Computed values

| Formula | Space group | System | measured | Functional | Remark | γ_surf [J/m2] |
|---|---|---|---|---|---|---|
| intermetallic Cu24Al5 | I-43m | (111) facet | - | r²SCAN | - | 1.66 |
| rubidium barium iodide Rb4BaI6 | R-3c | (21-31) facet | - | r²SCAN+rVV10 | perhaps lowered by a distortion | 0.21 |
| yttrium silver sulfide Y2AgS | R-3m | (10-11) facet | - | r²SCAN | - | 1.02 |
| Al7Ti8SbN16 | P-1 | (011) surface | - | r²SCAN | - | 0.85 |
| potassium lithium titanium oxide KLiTiO3 | Cmcm | (110) facet | - | r²SCAN | - | 0.45 |
| Cu3SbTe4 | I-42m | (211) facet | - | r²SCAN+rVV10 | - | 0.47 |
| scandium cobalt iridium arsenide Sc16Co24Ir7As | C2/m | (110) facet | - | r²SCAN | - | 2.09 |
| ZrO2 | P42/nmc | (102) surface | ZrO2 (tetragonal, P42/nmc): mean surface energy = 0.9 J/m² (nanostructure, surface enthalpy, nanocrystalline samples, area from XRD crystallite size, oxide melt solution calorimetry) | r²SCAN | - | 1.24 |
| scandium silicide Sc3Si5 | P-62m | (11-21) facet | - | r²SCAN | - | 1.11 |
| ScCo3Si2 | P6/mmm | (30-31) surface, no spin | - | r²SCAN | - | 2.41 |
| intermetallic TaPt3 | P63/mmc | (30-31) facet | - | r²SCAN | - | 2.20 |
| calcium hafnium nitride CaHf4N6 | C2/m | (100) facet | - | r²SCAN | may be polar | 2.13 |
| hafnium titanium nitride Hf2TiN3 | I4/mmm | (110) facet | - | GGA-PBEsol | - | 1.60 |
| L12 HfAl3 | Pm-3m | (111) surface | - | r²SCAN | - | 1.08 |
| monosodium phosphoramidate | P63 | (10-10) facet | - | r²SCAN | - | 0.56 |
| vanadium nickel germanide VNi6Ge | P4/mmm | (113) facet, nonmagnetic calculation | - | r²SCAN | - | 2.06 |
| SnGe2Si | I-42d | (213) surface | - | GGA-PBEsol | may be polar | 1.02 |
| La3Te4 | I-43d | (310) surface | - | r²SCAN+rVV10 | - | 0.72 |
| intermetallic Fe3Pt2 | I4/mmm | (107) facet | - | r²SCAN | - | 2.12 |
| intermetallic ScPt2In7 | I4/mmm | (118) facet | - | r²SCAN | perhaps lowered by a distortion | 0.89 |
| copper magnesium tin sulfide | Pmn21 | (010) facet | - | r²SCAN | - | 0.23 |
| Hg2GeTe4 | I-4 | (100) facet | - | r²SCAN+rVV10 | - | 0.39 |
| InSb2Se | P4/mmm | (201) facet | - | r²SCAN+rVV10 | - | 0.41 |
| intermetallic Y2ReAl3 | P63/mmc | (10-10) facet | - | r²SCAN+rVV10 | - | 1.55 |